cubic RhRuZrSc (F-43m) / r²SCAN+rVV10 / enthalpy of formation: -0.9 eV/atom
orthorhombic V2NiCo3Si6 (Fmm2) / MVS / DOS near EF (about ±0.4 eV): 0.335 states/eV per atom
orthorhombic NiCuAg8 (Cmmm) / HSE06 hybrid DFT / atomic volume: 16 Å^3/atom
monoclinic ThLi2Rb2O4 (C2/m), (010) biaxial strain, ε = +2.25% / DSH / theoretical energy band gap: 6.6 eV